First-principles data

FePtSi in P63/mmc was studied in HSE06, where its DOS near E$_F$ (about ±0.2 eV) equals 0.347 states/eV per atom, its spin polarization near the Fermi level equals -33.96 % and its largest local magnetic moment (spin contribution) equals 3.385 μB.